DFT results

crystal; symmetry; case; functional; total energy minus that of the Cm configuration in which 44% of pairs are unlike [meV/atom]
ordered CdS0.5Se0.5; #8; -; Stillinger-Weber (force field); 0.699
MgZn2O3; #8; Cm order with 39% unlike pairs; rigid-ion Morse (force field); -0.040